otherwise uncovered (110) surface of AlAs, reaction C(CH3)3* → H* + CH2C(CH3)2(g) (β-hydride elimination; the group's β H atom goes to the Al atom that bore the alkyl) at two bonded surface atoms (Al-C(CH3)3 and bare As), 1.36 nm² slab cell / r2SCAN+rVV10 (remark: the saddle covers only part of the step) / d(H–Al) at the TS (bond formed): 1.64 angstrom / d(C–H) at the TS (bond cleaved): 2.22 angstrom / TS bond length of the shorter of the two Al–C bonds that are cleaved: 3.62 angstrom / R(Al-C) in the transition-state geometry, longer of the two bonds broken: 3.91 angstrom / lower bound on the magnitude of the imaginary frequency at the transition state: 133 cm^-1